rhombohedral CaLaNS (R3m) / r2SCAN meta-GGA / computed minimum vertical gap between the valence and conduction bands 2.30 eV
monoclinic CaZrGeO5 (C2/c) / HSE06 hybrid DFT / computed minimum vertical gap between the valence and conduction bands 5.67 eV / computed electronic band gap Eg with SOC included 5.66 eV
ZnMoF5 (C2/c) / HSE06 hybrid DFT / computed minimum vertical gap between the valence and conduction bands 3.92 eV
triclinic C15H16Cl2N2Pd (P-1) / HSE06 hybrid DFT / computed minimum vertical gap between the valence and conduction bands 2.79 eV / computed electronic band gap Eg with SOC included 2.74 eV
monoclinic B4PoO8 (C2/c) / HSE06 hybrid DFT / computed minimum vertical gap between the valence and conduction bands 5.60 eV / computed electronic band gap Eg with SOC included 4.43 eV / computed direct band gap with SOC 4.43 eV
monoclinic Cu2CoB2O6 (P21/c) / r2SCAN+U / computed minimum vertical gap between the valence and conduction bands 1.38 eV
tetragonal Rb2SrYbAs2 (P-4m2) / HSE06 hybrid DFT / computed minimum vertical gap between the valence and conduction bands 1.43 eV / computed electronic band gap Eg with SOC included 0.82 eV / computed direct band gap with SOC 0.87 eV
C14H12O3 (P-1) / HSE06 hybrid DFT / computed minimum vertical gap between the valence and conduction bands 4.04 eV / computed electronic band gap Eg with SOC included 4.04 eV
triclinic C10H10O6 (P-1) / HSE06 hybrid DFT / computed minimum vertical gap between the valence and conduction bands 4.49 eV / computed electronic band gap Eg with SOC included 4.45 eV
trigonal CaTaNbO6 (P-31c) / HSE06 hybrid DFT / computed minimum vertical gap between the valence and conduction bands 5.41 eV / computed electronic band gap Eg with SOC included 5.39 eV / computed direct band gap with SOC 5.41 eV
Tl2Tm2PaSe6 (C2/m) / HSE06 hybrid DFT (remark: 4f levels left out) / computed minimum vertical gap between the valence and conduction bands 2.18 eV
Cu3Cr2O8 (P-1) / HSE06 hybrid DFT / computed minimum vertical gap between the valence and conduction bands 1.92 eV
H2TeO4 (P21/c) / HSE06 hybrid DFT / computed minimum vertical gap between the valence and conduction bands 3.84 eV / computed electronic band gap Eg with SOC included 3.84 eV / computed direct band gap with SOC 3.84 eV
monoclinic Tl2Dy2NpS6 (C2/m) / HSE06 hybrid DFT (remark: 4f levels left out) / computed minimum vertical gap between the valence and conduction bands 2.30 eV
hexagonal Eu(ClO4)3 (europium perchlorate) (P63/m) / HSE06 hybrid DFT / computed minimum vertical gap between the valence and conduction bands 2.09 eV
orthorhombic RbKAgBi (Amm2) / HSE06 hybrid DFT / computed minimum vertical gap between the valence and conduction bands 1.47 eV / computed electronic band gap Eg with SOC included 1.00 eV / computed direct band gap with SOC 1.24 eV